{"compound": "aqueous reaction C2H8O2Si2 (SMILES C[Si]1(C)O[SiH2]O1) + H2O → Si(OH)(CH3)2(OSiH2OH)", "system": "un-ionized molecules at 1 M in pure water, without explicit solvation", "method": "LC-ωPBE-D3(BJ)/SMD//B3LYP-D4", "remark": "checked against only a few measurements", "ΔG of reaction (25 °C) [kJ mol⁻¹]": -77.0}